DFT results

r²SCAN predicts that the (40-3) surface plane of Ta2Ni7 intermetallic (space group C2/m) (spin polarisation off) has a work function of 4.57 eV. PBEsol predicts that the (130) surface plane of YNiAl2 intermetallic (space group Cmcm) (spin polarisation off) has a work function of 3.73 eV. In experiments on HfSi2 (Cmcm), the work function is 4.51 eV (298 K). r2SCAN+rVV10 predicts that the (131) surface of C49 HfSi2 (space group Cmcm) has a work function of 4.45 eV. r2SCAN+rVV10 predicts that the (100) surface of Hf3Si (space group P42/n) has a work function of 3.72 eV. r²SCAN gives the (113) surface plane of Ta2Ni3 intermetallic (space group P4/nmm) (spin polarisation off) a work function of 3.93 eV. PBEsol predicts that the (031) surface plane of hafnium nickel germanide Hf4NiGe4 (space group Pnma) (spin polarisation off) has a work function of 4.15 eV. r2SCAN+rVV10 predicts that the (311) surface of C15 ScAl2 (space group Fd-3m) has a work function of 3.94 eV. r²SCAN gives the (310) surface plane of Fe4Zn5 intermetallic (space group I4/mmm) a work function of 3.98 eV. r²SCAN predicts that the (112) surface plane of Zr4CoCu intermetallic (space group I422) has a work function of 3.62 eV. r²SCAN predicts that the (110) surface plane of YMg10Ag2 intermetallic (space group Fmmm) has a work function of 3.64 eV. r²SCAN gives the (211) surface of ThPd (space group Pnma) a work function of 3.25 eV. r²SCAN predicts that the (212) surface plane of uranium vanadium carbide UVC2 (space group Pnma) has a work function of 2.86 eV. r²SCAN predicts that the (01-12) Zr8Ga4CN3 surface (space group P-3m1) has a work function of 3.73 eV. r²SCAN predicts that the (103) surface plane of CeAu2Al2 intermetallic (space group P4/nmm) has a work function of 3.91 eV. r²SCAN predicts that the (110) surface plane of RuCuBe2 intermetallic (space group P4/mmm) has a work function of 4.76 eV. r²SCAN gives the (210) surface plane of Cr2Ir intermetallic (space group Fd-3m) (spin polarisation off) a work function of 4.41 eV.